Simulation summary

cubic lanthanum oxide, substitutional Ta on the La site (site 1 of 2), 1 of 16 replaced by DFT (r2SCAN) -> unit cell dimension a 11.27 angstrom, ⟨d$_{NN}$⟩ (dopant site, 6-fold coordination) 2.027 angstrom, relative change in mean atomic volume -2.768 %
MgZrRhCu in F-43m by HLE17 -> near-Fermi-level density of states (DOS, window half-width ≈ 0.4 eV) 0.815 states/eV per atom